{"formula": "Li3Tl", "sg": "Fm-3m", "xc": "DFT (r2SCAN)", "unscreened plasma energy of free electrons [eV]": 6.74, "lowest plasmon [eV]": 2.49, "width of clear window above plasmon [eV]": 0.00, "plasmonic quality −ε1/ε2 at 633 nm": 4.3, "sunlight absorbed by an opaque piece [%]": 22, "daylight through a 10 nm film [%]": 74}